Calculated properties

formula & space group & system & method & remark & result & measured \\
\hline
Sc3Rh7P4 & C2/m & - & r2SCAN+rVV10 & - & width of the photon-energy interval showing hyperbolic behaviour 0.00 eV; chroma C* 4; color coordinate L* 77; a* (+ red, − green) -1; color coordinate b* 4; minimum principal-axis plasma energy ħω_p,min 2.38 eV & - \\
zinc indium telluride (Zn$_3$In$_2$Te$_6$) & R3 & - & r2SCAN+U & - & magnetic moment 0.00 Bohr magnetons per atom & - \\
iron boride (FeB$_2$) & Pnma & - & DFT-r2SCAN & - & lattice contribution to the thermal conductivity at 300 K, maximized over direction (Boltzmann equation, r2SCAN functional) 57.00 W/(m·K); r2SCAN isotope effect P = (κ$_{pure}$ − κ$_{nat}$)/κ$_{nat}$ on the lattice thermal conductivity at 300 K 5.2 % & - \\
cadmium telluride (CdTe) & F$\bar{4}$3m & temperature: 300 & Boltzmann equation in PET-MAD, on a structure that the potential relaxed and DFT didn't & - & MLIP-BTE ⟨κ$_{lat}$⟩ at 300 K 5.41 W/(m·K); κ$_L$ along the highest-κ$_L$ direction (BTE, MLIP, 300 K) 5.41 W/(m·K); Boltzmann-transport lattice thermal conductivity κ$_l$ along the poorest-conducting direction at 300 K from a machine-learned force field 5.41 W/(m·K); ratio of largest to smallest principal lattice thermal conductivity at 300 K from the phonon Boltzmann equation with a machine-learnt potential 1.00; isotopically pure mean κ$_L$ at 300 K (MLIP, BTE) 5.52 W/(m·K); average phonon linewidth as a percentage of frequency at 300 K from a BTE calculation with a machine learning potential (MLP) 3.45 % & thermal conductivity = 6.3 W/(m K) \\
Ba4GeAs4 & P-43n & - & r2SCAN+rVV10 & - & r2SCAN phonon thermal conductivity in the a direction at 300 K from Boltzmann transport theory 1.38 W/(m·K); b-axis lattice thermal conductivity at 300 K from the Boltzmann transport equation with r2SCAN 1.38 W/(m·K); lattice thermal conductivity along [001] at 300 K obtained by solving the BTE with r2SCAN force constants 1.38 W/(m·K); MFP below which phonons contribute 50% of κ$_{lat}$ at 300 K (r²SCAN, BTE) 70.5 nm; directionally averaged lattice thermal conductivity κ$_l$ at 300 K for a monoisotopic composition (Peierls–Boltzmann equation, r2SCAN) 1.38 W/(m·K); fractional four-phonon contribution to the inverse lifetime of heat-carrying phonons at 300 K from Boltzmann transport theory at the r2SCAN level 2.8 % & - \\
Nd2O3 & R-3c & - & DFT-HSE06 & - & calculated density 6.72 g cm⁻³; energy relative to competing phases 54 meV atom⁻¹ & Nd2O3 (P-3m1): density = 7.24 g/cm³ \\
Sr2Ni & Pnma & wavelength: 633, thickness: 10 & r2SCAN+rVV10, from the optical spectrum & - & plasma frequency ω$_p$ of the free electrons 1.39 eV & - \\
MnSr$_2$TeO$_6$ & P2$_1$/c & - & DFT-r2SCAN & - & V/N 12.9 A^3/atom & - \\
Y$_4$BS$_3$ & Cmmm & - & DFT-PBEsol & - & rigidity modulus 63 GPa; E-modulus 155 GPa & - \\
lanthanum thulium oxide (LaTmO$_3$) & Pnma & - & DFT-r2SCAN & - & formation enthalpy -3.85 eV per atom & - \\
In$_3$Se$_2$S$_2$ & C2/m & - & DFT-r2SCAN & - & rigidity modulus 29 GPa; E-modulus 73 GPa & - \\
LuCuS2 & P3m1 & (0001) surface & DFT-r2SCAN & may be polar & surface energy σ 0.54 J/m2 & - \\
chalcopyrite BeSiAs$_2$ & - & - & ensemble Monte Carlo (on r2SCAN's valleys corrected by HSE06) & - & percentage fall in electron velocity from its maximum on doubling the field 6 %; maximum electron drift velocity 1.14 10⁷ cm/s; field required for 90% of maximum electron velocity 44 kV/cm; longitudinal electron mobility (∥ E, Monte Carlo) 740 cm2/V·s; average electron energy at 100 kV/cm 0.168 eV; average electron velocity over the first 50 nm at 100 kV/cm 1.28 10⁷ cm/s & - \\
yttrium scandium nitride (Y$_2$ScN$_3$) & P$\bar{3}$m1 & temperature: 300, bands: hse06, carriers: electrons, doping: 19 & r2SCAN's bands fitted to HSE06's (without spin-orbit coupling) & - & HSE06 bandgap used in the calculation 0.99 eV & - \\
Tm$_2$Cu$_2$Hg intermetallic & P4/mbm & - & DFT-r2SCAN & 4f moments left out & magnetic moment 0.03 Bohr magnetons per atom & - \\
rhombohedral AlBiO$_3$ & R3c & - & a model fitted to full electron-phonon transport (PBEsol, on bands fitted to HSE06's, with spin-orbit coupling) & - & maximum n-type power factor (direction-averaged, from a model fitted to full matrix elements) 6.7 μW/(cm K²) & - \\